crystal & symmetry & system & method & remark & γ_surf [J/m^2] & measured \\
\hline
CaSn2Te3 & P-3m1 & (11-20) surface, 11.1 Å film & PBEsol & - & 0.5 & - \\
3C-Ag & - & (311)-oriented surface, 15.9 Å film & HSE06 & doubtful: it includes the strain energy of another functional's geometry & 0.9 & Ag (Fm-3m): mean surface energy 1.14 J/m² (crystal-vapour) \\